{"compound": "orthorhombic BaPtAl2 (001) surface", "space_group": "Cmcm, orthorhombic", "system": "14.6-Å-thick slab", "method": "rev-vdW-DF2", "calculated band-gap energy [eV]": 0.00}
{"compound": "Sr2FeTaO6", "system": "(010)-oriented film, thickness ~11 Å, S replacing the outermost O atoms", "method": "PBEsol", "calculated band-gap energy [eV]": 0.00}
{"compound": "rhombohedral CsAcS2 (11-20) surface", "space_group": "R-3m, rhombohedral", "system": "4.4-Å-thick slab", "method": "PBEsol", "calculated band-gap energy [eV]": 2.59}
{"compound": "monoclinic ordered Hf0.5Ti0.5S2 (100) surface", "space_group": "P2_1, monoclinic", "system": "11.6-Å-thick slab", "method": "LDA", "calculated band-gap energy [eV]": 0.51}
{"compound": "PdNi", "system": "(11-20)-oriented film, thickness ~8 Å, Pt replacing the outermost Pd atoms", "method": "HSE03", "calculated band-gap energy [eV]": 0.00}
{"compound": "tetragonal BaBiS2F (100) surface", "space_group": "P4/nmm, tetragonal", "system": "10.5-Å-thick slab", "method": "HSE06", "calculated band-gap energy [eV]": 0.30}
{"compound": "CsHSe", "space_group": "R3m", "method": "sX-LDA", "calculated band-gap energy [eV]": 3.13}
{"compound": "orthorhombic Sc4Te3SeCl4", "space_group": "Fmm2, orthorhombic", "method": "CAM-B3LYP", "calculated band-gap energy [eV]": 4.03}
{"compound": "hexagonal La3CoGa3Ge2", "space_group": "P-62m, hexagonal", "method": "HSE06", "calculated band-gap energy [eV]": 0.00}
{"compound": "Ba2AuP", "space_group": "I4/mmm", "method": "PBEsol", "calculated band-gap energy [eV]": 0.57}
{"compound": "monoclinic CaZnAs (010) surface", "space_group": "C2/m, monoclinic", "system": "10.5-Å-thick slab", "method": "TM", "calculated band-gap energy [eV]": 0.43}
{"compound": "Fe4Co3", "system": "(001)-oriented film, ~10 Å slab cut parallel to {100} of the cubic parent structure, with Cr occupying the outermost Fe sites", "method": "HSE06", "calculated band-gap energy [eV]": 0.00}
{"compound": "orthorhombic MgRh2Si", "space_group": "Cmcm, orthorhombic", "method": "HSE06", "calculated band-gap energy [eV]": 0.00}
{"compound": "tetragonal SrLa3Zn2 (101) surface", "space_group": "P4/mmm, tetragonal", "system": "10.9-Å-thick slab", "method": "HSEsol", "calculated band-gap energy [eV]": 0.00}
{"compound": "monoclinic Zr3MoC2N2", "space_group": "Cm, monoclinic", "method": "HSE06", "calculated band-gap energy [eV]": 0.00}
{"compound": "rock-salt SrS", "space_group": "Fm-3m", "method": "rev-vdW-DF2", "calculated band-gap energy [eV]": 2.38, "measured": "band gap 4.1 eV (298 K)"}
{"compound": "orthorhombic MgLa3Al (001) surface", "space_group": "Cmcm, orthorhombic", "system": "5.4-Å-thick slab", "method": "HSE12", "calculated band-gap energy [eV]": 0.00}
{"compound": "tetragonal MgTiTa", "space_group": "P4/nmm, tetragonal", "method": "r2SCAN+SOC", "calculated band-gap energy [eV]": 0.00}
{"compound": "rhombohedral HfTeHI", "space_group": "R3m, rhombohedral", "system": "nanosheet, 1L nanosheet", "method": "TASK", "calculated band-gap energy [eV]": 2.47}
{"compound": "ZrMo4", "system": "(100)-oriented film, ~7 Å slab cut parallel to {210} of the cubic parent structure, with Nb occupying the outermost Mo sites", "method": "r²SCAN", "calculated band-gap energy [eV]": 0.00}
{"compound": "MoSi2O6", "space_group": "C2/c", "system": "(001) surface, 7.3 Å film", "method": "HSE06", "calculated band-gap energy [eV]": 1.08}
{"compound": "PtNiS4", "space_group": "P-1", "method": "HISS", "calculated band-gap energy [eV]": 0.00}
{"compound": "orthorhombic ordered Sn4As3Se0.5S0.5", "space_group": "Immm, orthorhombic", "method": "optPBE-vdW", "calculated band-gap energy [eV]": 0.00}
{"compound": "tetragonal Sn4PSe3 (100) surface", "space_group": "I4/mmm, tetragonal", "system": "14.5-Å-thick slab", "method": "HISS", "calculated band-gap energy [eV]": 0.00}